1. Al2MnWO8 (space group Cmmm, orthorhombic): r2SCAN+rVV10 mean atomic volume 9.5 Å³/atom